DFT results

formula & case & functional & remark & result \\
\hline
adsorbate-free monoclinic HfO$_{2}$(001) surface & ordered monolayer of the phosphonic acid C12H27O3P (R-PO(OH)2 → RPO3H* + H*, R = dodecyl, H* on a surface anion), packing density 2.53 molecules/nm², 2 per supercell & BEEF-vdW on rev-vdW-DF2 geometries & this kind of calculation missed its lab check; such changes were mostly too negative; protons moved, so the layer isn't quite the equation's product; includes a rearrangement of the surface & surface-dipole contribution to the work function change on coating (vacuum-level step, no band bending) -1.93 eV \\
pristine (100) face of TiN & ordered monolayer of the phosphonic acid C4H11O3P (R-PO(OH)2 → RPO3* + H2, R = butyl), packing density 3.2 molecules/nm², 2 per supercell & optB88-vdW on rev-vdW-DF2 geometries & this kind of calculation missed its lab check; such changes were mostly too negative; noisy by about 0.05 eV & work function difference (coated minus uncoated) 0.88 eV \\
bare Mo(110) surface & ordered monolayer of the phosphonic acid C18H39O3P (R-PO(OH)2 → RPO3H* + ½ H2, R = octadecyl), packing density 4.09 molecules/nm², 2 per supercell & r²SCAN+rVV10 on rev-vdW-DF2 geometries & this kind of calculation missed its lab check; such changes were mostly too negative & work function difference (coated minus uncoated) -2.08 eV \\
bare α-Al2O3(0001) & ordered monolayer of the phosphonic acid C11H25O4P (R-PO(OH)2 → RPO3H* + H*, R = 11-hydroxyundecyl, H* on a surface anion), 5.11 molecules per nm², 1 per cell & BEEF-vdW on rev-vdW-DF2 geometries & this kind of calculation missed its lab check; such changes were mostly too negative; protons moved, so the layer isn't quite the equation's product; includes a rearrangement of the surface & surface-dipole contribution to the work function change on coating (vacuum-level step, no band bending) -0.72 eV \\